free-standing (101) slab of polar orthorhombic (Pca21) HfO2 with 8 cation layers, polar axis c, with 4 H2O taken up on each face and 1 × (H⁺ taken off on the positive face and H⁺ added on the negative face) per 36 Å² cell by one-shot HSE06 on r2SCAN+rVV10 orbitals and geometries (remark: not checked against measurements; some molecules are loosely bound and turn easily; sensitive to the arrangement of H; the k-mesh can miss a band edge) → ionisation energy (polarization's positive face) 7.30 eV, ionisation energy (polarization's negative face) 5.70 eV, electron affinity (polarization's positive face) 2.26 eV, electron affinity (polarization's negative face) 0.66 eV, calculated band gap (counting any surface states) 5.0 eV
a free-standing (100) film of 6 cation layers cut from monoclinic (P21/c) ZrO2, 2×1 cell, bare by r2SCAN+rVV10 (remark: the same calculation in HSE06 missed its lab check; the k-mesh can miss a band edge) → ionisation energy (from the bulk band edge, mean of both faces) 7.78 eV